When LaYTa2O8 (space group C2) is calculated with revPBE (remark: doubtful: it includes the strain energy of another functional's geometry), the formation energy is -3.2 eV atom⁻¹.
We ran PET-MAD-S 1.6 (machine-learned potential) on Zn5S3Te2 (space group R3m) (-3% uniaxial strain along [11-20]) and found that its mean atomic volume is 23 A^3/atom.
We ran TPSS on L12 Pt3Zn (space group Pm-3m) and found that its computed band gap is 0.0 eV.
When orthorhombic Ge2N2O (space group Cmc21) (-2.4% (100) biaxial strain) is calculated with MACE-MPA-0 (machine-learned potential), the strain energy Es is 9.901 meV atom⁻¹ and the ⟨σ∥⟩ (tension positive) is -4.809 GPa.
When monoclinic As2Se3 (space group C2/m) is calculated with HSE, the computed smallest direct gap is 1.112 eV. As measured, As2Se3 (phase not stated) has a smallest direct gap of 2.2 eV (single crystal, optical absorption and photoconduction).
We ran r2SCAN+D3(BJ) on tetragonal H4ScNF4 (space group I4/mcm) (under an applied pressure of 6 GPa) (remark: doubtful) and found that its mh* (harmonic average over directions) is 1.412 mₑ.
We ran SevenNet-l3i5 (machine-learned potential) on monoclinic FeCdSb2S2 (space group Pm) and found that its bulk modulus B0 is 77 GPa.
When orthorhombic ordered YSc0.5In0.5N2 (space group Pmmm) (+6.75% shear deformation between [100] and [010]) is calculated with GGA-PBE, the mh* (harmonic average over directions) is 0.323 mₑ, the strain energy Es is 24.16 meV atom⁻¹ and the shear stress is 8.408 GPa.
We ran MACE-MPA-0+D3(BJ) (machine-learned potential) on orthorhombic AgAuS (space group Cmcm) and found that its mean atomic volume is 20 A^3/atom.
We ran GGA-PBE on tetragonal SrCaVO4 (space group I4mm) and found that its cell length a is 3.782 Å, its c-axis length is 12.45 Å, its ρ is 4.526 g cm⁻³, its average nearest-neighbour interatomic distance is 2.065 Å, its minimum first-shell distance around O is 1.891 Å and its d_max from O to its first coordination shell is 2.081 Å.
We ran GGA-PBEsol on Ga3AlO6 (space group R3) and found that its cell length a is 4.948 Å, its c-axis length is 13.34 Å, its ρ is 5.849 g cm⁻³, its average nearest-neighbour interatomic distance is 1.908 Å, its minimum first-shell distance around Ga is 1.922 Å and its d_max from Ga to its first coordination shell is 2.100 Å.
When an ultrathin sheet of PbBi2Se4 (uniaxial strain εyy = +2%, y in-plane and ⊥ shortest lattice vector) is calculated with HSE06@PBE, the valence band maximum below the vacuum level is 6.3 eV.